Simulation summary

| compound | symmetry | functional | remark | energy of mixing from In2Ga2SSe3 and In2Al2SSe3 in the P3m1 structure [meV/atom] |
|---|---|---|---|---|
| ordered In0.5Al0.375Ga0.125S0.25Se0.75 | P3m1, #156 | PET-OMat-S+D3(BJ) (machine-learned potential) | doubtful: the cell and its end members may not have kept one structure | -5.033 |